Simulation summary

According to DFT (r2SCAN), Sr on La's site next to Sr on La's site in rhombohedral LaAlO3 [R-3c] (charge 0, atom: Sr with 12 O at 2.37 to 3.07 Å, part of the defect) has a ground-state partial charge on strontium from Bader analysis of 1.60 e. At the r²SCAN+rVV10 level, lone Sr adatom on a suspended 1H-MoS2 sheet, one layer thick, where the three S columns around one ring are vacant (at its adsorption site) shows an electrons lost by Sr according to Bader charge analysis of 1.53 e, a Hirshfeld atomic spin moment, Sr of 0.00 Bohr magnetons, a total magnetization of 0.0 Bohr magnetons, a nearest-neighbor Sr–S distance of 3.04 Å and a nearest-neighbor Sr–Mo distance of 3.24 Å. According to r²SCAN+rVV10, one Sr atom on free-standing monolayer 1H-MoTe2 with O in place of one Te of the upper face (where it lands from above) has an electrons lost by Sr according to Bader charge analysis of 1.55 e, a Hirshfeld atomic spin moment, Sr of 0.00 Bohr magnetons, a total magnetization of 0.0 Bohr magnetons, a nearest-neighbor Sr–O distance of 2.21 Å, a nearest-neighbor Sr–Te distance of 3.37 Å and a nearest-neighbor Sr–Mo distance of 3.54 Å.